DFT results

Compound & Space group & Case & Functional & out-of-plane strain normal to (0001) [%] \\
\hline
ordered Mg0.5Cd0.5O & R3m & (0001)-plane biaxial strain: +2.4% & r2SCAN & -1.786 \\